First-principles data

According to r2SCAN+rVV10//rev-vdW-DF2, the reaction RuO(tmm)* → Ru(tmm)* + O* on Ru(10-11) (tmm: trimethylenemethane) (remark: the same calculation in rev-vdW-DF2 missed its lab check) has an energy barrier for the surface reaction from the adsorbed initial state of 0.58 eV.

At the RPBE//rev-vdW-DF2 level, the reaction Ir(MeCp)(cod)* → Ir(cyclo[CCH2CH2CHCHCH2CH2CH])(MeCp)* + H* on Ir(211) (cod: 1,5-cyclooctadiene) shows an energy barrier for the surface reaction from the adsorbed initial state of 0.38 eV and a TS energy vs. gas-phase reactant of -0.75 eV.

At the RPBE//rev-vdW-DF2 level, the reaction CH3NCH* → CH3N* + CH* on Mo(110) shows an energy barrier for the surface reaction from the adsorbed initial state of 0.79 eV.

According to RPBE//rev-vdW-DF2, the reaction Al(CH3)F* → Al(CH3)* + F* on Al-terminated Al3Ti(110) has an energy barrier for the surface reaction from the adsorbed initial state of 0.50 eV.

At the optB88-vdW//rev-vdW-DF2 level, the elementary step (CH3)3CN* + * → CH3C(CH2)(CH3)N* + H* on W(110) (remark: the same calculation in rev-vdW-DF2 missed its lab check) shows an energy barrier for the surface reaction from the adsorbed initial state of 0.95 eV.

At the optB88-vdW//rev-vdW-DF2 level, the reaction SiH2F* → SiH2* + F* on Ru/Si-terminated CsCl-type RuSi(110) (remark: the same calculation in rev-vdW-DF2 missed its lab check) shows an energy barrier for the surface reaction from the adsorbed initial state of 0.83 eV.

According to RPBE//rev-vdW-DF2, the reaction Al(N(CH3)2)2(EtCp)* → Al(N(CH3)2)(EtCp)* + N(CH3)2* on Al/Co-terminated CoAl(110) has an energy barrier for the surface reaction from the adsorbed initial state of 1.22 eV and a TS energy vs. gas-phase reactant of 0.57 eV.

At the RPBE//rev-vdW-DF2 level, the ligand-loss step Sc(cyclo[CCHCHCHCH])(ad) → cyclo[CCHCHCHCH](ad) + Sc(ad) on the Al/Sc-terminated (111) facet of Al3Sc (remark: the saddle has no imaginary mode on a rigid slab; the program warned about an electronic state; a much lower path may exist; DFT didn't follow the whole path) shows an energy barrier for the surface reaction from the adsorbed initial state of 1.96 eV.